DFT results

compound & system & theory & remark & result \\
\hline
m-Hf$_{0.5}$Zr$_{0.5}$O$_{2}$ (010) slab in vacuum (P21/c, 6 cation layers) & Hf and Zr planes interleaved one by one, +1.5% applied biaxial strain, both faces bare & r²SCAN on r²SCAN+rVV10 geometries & not checked against measurements & surface energy σ (mean of both faces, relative to the equally strained crystal) 1.54 J/m2; energy with respect to strain-free monoclinic bulk (P21/c) 442.4 meV per cation; energy of the bulk counterpart under the same strain above the strain-free bulk P21/c phase 4.4 meV per cation; vacuum-level difference ΔE$_{vac}$ between the two sides (absolute value) 0.01 eV \\
a free-standing (211) film of 4 cation layers cut from antipolar orthorhombic (Pbca) HfO2 & indexed on a 10.0 × 5.2 × 5.0 Å cell, bare & LDA on r²SCAN+rVV10 geometries & not checked against measurements & surface energy σ (mean of both faces) 1.55 J/m2; energy difference E − E$_{m}$ (m: bulk monoclinic P21/c phase) 569.6 meV per cation; energy of the uncleaved crystal above the bulk monoclinic phase (space group P21/c) 28.9 meV per cation; vacuum-level difference ΔE$_{vac}$ between the two sides (absolute value) 0.00 eV \\
a free-standing (101) film of 10 cation layers cut from rutile (P42/mnm) TiO2 & bare & r²SCAN on r²SCAN+rVV10 geometries & not checked against measurements & surface energy σ (mean of both faces) 1.25 J/m2; vacuum-level difference ΔE$_{vac}$ between the two sides (absolute value) 0.00 eV \\
m-ZrO$_{2}$ (001) slab in vacuum (P21/c, 6 cation layers) & with 1 adsorbed NH$_{3}$ per face in a 27 Å² surface unit cell & PBEsol on r²SCAN+rVV10 geometries & not checked against measurements & surface energy σ (mean of both faces, relative to the crystal and free NH3 at 0 K) 0.71 J/m2; E − E$_{ref}$ (ref.: bulk monoclinic P21/c with isolated NH$_{3}$ at 0 K) 197.8 meV per cation; binding energy per adsorbed NH$_{3}$ relative to the pristine film (negative for favorable binding) -1.405 eV \\